DFT results

[r2SCAN+rVV10] La3Ac2Ni6Si6 (I4/mmm): formation enthalpy = -0.7 eV/atom
[DFT-PBE] KPa4Sb5 (R-3m): formation enthalpy = -0.4 eV/atom
[DFT-PBE] LaThRu4 (P-3m1): formation enthalpy = -0.2 eV/atom
[DFT (r2SCAN)] AcAlO3 (Pm-3m): formation enthalpy = -3.6 eV/atom
[DFT (LDA)] K2HgSiO4 (C2): formation enthalpy = -2.1 eV/atom
[DFT (r2SCAN)] AgTe3 (Im-3m): formation enthalpy = 0.0 eV/atom
[DFT (r2SCAN)] CaSiN2 (calcium silicon nitride) (P212121): formation enthalpy = -1.4 eV/atom
[r2SCAN+rVV10] Ca3La8N9H2 (C2/m): formation enthalpy = -1.4 eV/atom
[r2SCAN+rVV10] Ag2IBr (Fd-3m): formation enthalpy = -0.3 eV/atom
[vdW-DF-cx] Hf2IBr6 (P-1): formation enthalpy = -1.3 eV/atom
[DFT (r2SCAN)] Cs2NiF6 (cesium hexafluoronickelate(IV)) (Fm-3m): formation enthalpy = -2.5 eV/atom
[r2SCAN+rVV10] AuPbSn (P63mc): formation enthalpy = 0.0 eV/atom
[DFT (r2SCAN)] La2O2ICl (P4mm): formation enthalpy = -3.3 eV/atom
[DFT (r2SCAN)] NpGa2Si (Cmcm): formation enthalpy = -0.4 eV/atom
[HSE06+D3] WTe2 (P63/mmc): formation enthalpy = -0.1 eV/atom [measured: WTe2 (Pmn21): formation enthalpy -38 kJ/mol (single crystal, 298.15 K, fluorine combustion calorimetry)]
[DFT (r2SCAN)] MgTa2Pt2Sn (P-4m2): formation enthalpy = -0.5 eV/atom
[DFT (r2SCAN)] Rb2BaHgF6 (P21): formation enthalpy = -2.9 eV/atom
[DFT (r2SCAN)] MgPtSi (Pnma): formation enthalpy = -0.8 eV/atom
[DFT (r2SCAN)] Rb3GaO3 (C2/m): formation enthalpy = -1.7 eV/atom
[DFT (r2SCAN)] CaZnSi (P63/mmc): formation enthalpy = -0.5 eV/atom
[DFT (r2SCAN)] RaRh2 (Fd-3m): formation enthalpy = 0.1 eV/atom
[DFT (r2SCAN)] CeIr2Si2 (I4/mmm): formation enthalpy = -1.1 eV/atom
[DFT-PBE] ThAuSi (P-6m2): formation enthalpy = -0.8 eV/atom
[DFT (r2SCAN)] TiCuAl3 (P4/mmm): formation enthalpy = -0.4 eV/atom
[r2SCAN+rVV10] Cu2O (copper(I) oxide) (Pn-3m): formation enthalpy = -0.5 eV/atom [measured: formation enthalpy -0.5825 eV/atom (cuprite, 298 K)]
[r2SCAN+U] NaMoSbO6 (Ima2): formation enthalpy = -1.9 eV/atom
[DFT (r2SCAN)] CaBeH4 (I41/a): formation enthalpy = -0.4 eV/atom
[DFT (r2SCAN)] TlCu4Ga3Cl16 (C222): formation enthalpy = -1.0 eV/atom
[r2SCAN+rVV10] PbBi2O6 (P-31m): formation enthalpy = -1.0 eV/atom
[DFT (r2SCAN)] CaCeBi2O6 (Pm): formation enthalpy = -2.4 eV/atom
[r2SCAN+rVV10] Sn2TeO7 (I-42d): formation enthalpy = -1.5 eV/atom
[DFT (r2SCAN)] CaRuIrSi2 (I-4m2): formation enthalpy = -0.9 eV/atom